First-principles data

At the HSE06-D3(BJ)//r²SCAN+rVV10 level, an inhibitor layer of phenylphosphonic acid (bound by PhPO3H2 + OH* → PC6H6O3* + H2O) on OH-terminated amorphous SiO2 (4.1 OH nm⁻²) (1.45 nm² cell) (remark: r2SCAN+rVV10 missed its lab check on layers' densities and losses; one patch of a glass that a learned potential made; the slab has a lower form) shows a saturation uptake per unit area, until sites run out or further molecules gain over 0.8 eV less than the first of 3.4 molecules per nm². According to r²SCAN+rVV10, an inhibitor layer of butanethiol (bound by BuSH + NH2* → C4H9S* + NH3) on aminated monoclinic HfO2(001) surface with 3.8 NH2 and 3.8 OH groups per nm² (all in bridging sites) (1.06 nm² cell) (remark: this method missed its lab check on layers' densities and losses; the slab has a lower form) has a saturation uptake per unit area, until sites run out or further molecules gain over 0.5 eV less than the first of 3.8 molecules per nm². At the r²SCAN+rVV10 level, an inhibitor layer of butanoic acid (bound by nPrCOOH → C4H7O2* + ½ H2) on pristine (100) surface of TiN (1.78 nm² cell) (remark: this method missed its lab check on layers' densities and losses; its electronic state is in doubt) shows a saturation uptake per unit area, until sites run out or further molecules gain over 1.6 eV less than the first of 5.6 molecules per nm². At the ωB97M-V//r²SCAN+rVV10 level, an inhibitor layer of butanal (bound by butanal → C4H8O*) on OH-terminated amorphous Al2O3 (7.2 OH nm⁻²) (1.11 nm² cell) (remark: r2SCAN+rVV10 missed its lab check on layers' densities and losses; one patch of a glass that a learned potential made; the slab has a lower form; this layer may not form) shows a saturation uptake per unit area, until sites run out or further molecules gain over 0.5 eV less than the first of 4.5 molecules per nm². According to rev-vdW-DF2//r²SCAN+rVV10, an inhibitor layer of pinacolborane (bound by HBpin → BC6H12O2* + ½ H2) on pristine W(110) (1.48 nm² cell) (remark: r2SCAN+rVV10 missed its lab check on layers' densities and losses; this form may be reached only by further steps) has a saturation uptake per unit area, until sites run out or further molecules gain over 1.9 eV less than the first of 2.7 molecules per nm². According to ωB97M-V//r²SCAN+rVV10, an inhibitor layer of acetylacetone (enol) (bound by Hacac + H* → C5H7O2* + H2) on Si(100)-(2×1) with H-Si-Si-H surface dimers (one H per dimer atom) (1.18 nm² cell) (remark: r2SCAN+rVV10 missed its lab check on layers' densities and losses; this layer may not form) has a saturation uptake per unit area, until sites run out or further molecules gain over 0.5 eV less than the first of 3.4 molecules per nm². At the optB88-vdW//r²SCAN+rVV10 level, an inhibitor layer of pinacolborane (bound by HBpin → BC6H12O2* + ½ H2) on bare Ru(0001) (1.57 nm² cell) (remark: r2SCAN+rVV10 missed its lab check on layers' densities and losses) shows a saturation uptake per unit area, until sites run out or further molecules gain over 1.6 eV less than the first of 2.5 molecules per nm². According to rev-vdW-DF2//r²SCAN+rVV10, an inhibitor layer of butylphosphonic acid (bound by BuPO3H2 → PC4H10O3* + ½ H2) on bare Cu(111) (1.48 nm² cell) (remark: r2SCAN+rVV10 missed its lab check on layers' densities and losses) has a saturation uptake per unit area, until sites run out or further molecules gain over 1.0 eV less than the first of 5.4 molecules per nm².